Calculated properties

| crystal | symmetry | case | theory | remark | result |
|---|---|---|---|---|---|
| cubic carbon (C) | Fd-3m | Fe interstitial, charge state -1, 1 unpaired electron | r2SCAN + T-matrix | not checked against measurements; leaves out scattering by the defect's spin or reorientation; rough, as its spin state depends on the k-points | lowest resonant phonon-scattering frequency (sharp or broad, from the scattering phase shifts) 4.1 THz |
| Ga dangling bond back-bonded to three As atoms near the Al2O3/In0.5Ga0.5As(110) interface | - | 0.8 Å into the In0.5Ga0.5As from interface 2, the lower (110) face of In0.5Ga0.5As against Al2O3, total charge +1, reaction: Ga-H + H in a bond of the channel → bare Ga + H2 | DFT-r2SCAN | one path at one site in one model; the bonds that change differ from those named; only H's modes are counted; not checked against measurements | zero-point correction to the forward barrier (with hydrogen) -0.106 eV; zero-point correction to the forward barrier (with deuterium) -0.075 eV; zero-point correction to the reverse barrier (with hydrogen) -0.085 eV; zero-point correction to the reverse barrier (with deuterium) -0.060 eV; zero-point correction to the reaction energy (with hydrogen) -0.021 eV; zero-point correction to the reaction energy (with deuterium) -0.015 eV |